Simulation summary

Compound  Space group  Theory  Result
monoclinic thallium silver osmium chloride TlAgOsCl6  C2  HSE06  calculated E_g (direct) 1.42 eV
tetragonal Sr5As2OS  P4/mmm  r2SCAN+rVV10  formation energy from the elements -1.95 eV atom⁻¹
trigonal manganese rhodium antimonide Mn2Rh3Sb  P-3m1  r2SCAN  volume dependence of the magnetic moment, ∂ln m/∂ln V 0.12; inverse volume compressibility 186 GPa
tetragonal rubidium thallium tin chloride RbTlSnCl4  I4mm  r2SCAN + SOC  valence-band spin splitting 0.00 meV; conduction-band spin splitting 10 meV; spin-splitting parameter α of the conduction band 0.44 eV Å
rhombohedral K2PbC2O6  R-3m  r2SCAN shifted to the HSE06 gap  refractive index n (λ → ∞) 1.72; ε_∞ 2.96; real part of the complex refractive index at 589 nm 1.75; long-wavelength birefringence 0.150; birefringence at 589 nm 0.168; ν_d 31
C14H12Br2O6Zn  C2/c  r2SCAN+rVV10  distance to the convex hull 201 meV atom⁻¹; cohesive energy E_c 4.94 eV atom⁻¹; crystal density 2.21 g cm⁻³
orthorhombic intermetallic Ba2Sr3Mg3  Immm  r2SCAN  Drude plasma frequency 2.48 eV; Fermi-surface rms average of v_F 3.76 ×10⁵ m/s; bulk resistivity × electron mean free path 33.8 ×10⁻¹⁶ Ω m²; minimum unscreened plasma frequency 1.67 eV; Drude plasma energy (maximum over directions) 3.41 eV; ρλ product along the best axis 20.2 ×10⁻¹⁶ Ω m²
orthorhombic strontium yttrium sulfide SrY2S4  Pnma  r2SCAN  per-atom electron population of the occupied Y(4d) states 1.7; per-atom electron population of the occupied S(3p) states 5.0; sulfur 3p band centre (filled states only, valence band top at zero) -1.79 eV